Calculated properties

tetragonal Zr₂TiMoSi₂(001) surface (P4̄m2, No. 115) by r2SCAN meta-GGA → E_surf 2.20 J m⁻²
Hf2ZrTa2FeOs6Ir3Al5 (P1), (111) surface, no spin by r2SCAN meta-GGA (remark: may be polar) → E_surf 3.08 J m⁻²